## TaBr2I3 + HI → TaBrI4 + HBr TS (protolysis, gas phase), reaction path with 2S+1 = 1
ωB97X-D3(BJ) results
d(Ta–Br) of the breaking bond: 2.70 angstrom
Ta-Br Mayer bond order (breaking bond): 0.66
d(H–I) of the breaking bond: 1.84 angstrom
H-I Mayer bond order (breaking bond): 0.51
interatomic distance R(Ta-I) of the incipient bond: 2.91 angstrom
Mayer's bond order for the nascent tantalum-iodine bond: 0.66